Computed values

formula, symmetry, system, theory, result
LaLuO3, P3m1, -, PBEsol, lowest optical phonon frequency at Γ (imaginary shown as negative) 99.62 cm^-1; mean phonon thermal conductivity κph at a temperature of 300 K 4.149 W m-1 K-1; in-plane (⊥ c) lattice thermal conductivity at 300 K 4.096 W m-1 K-1; κph ∥ c at 300 K 4.253 W m-1 K-1; average lattice thermal conductivity of the isotopically pure crystal at 300 K 4.149 W m-1 K-1
MgCu₂SnSSe₃, #8, -, r²SCAN, lowest optical phonon frequency at Γ (imaginary shown as negative) 60.43 cm^-1
ordered In₀.₇₅Al₀.₂₅P, #121, in the In₃AlAs₄ lattice, PBEsol, lowest optical phonon frequency at Γ (imaginary shown as negative) 78.15 cm^-1
In3BP4, P-4m2, -, GFN1-xTB (tight binding), lowest optical phonon frequency at Γ (imaginary shown as negative) 34.47 cm^-1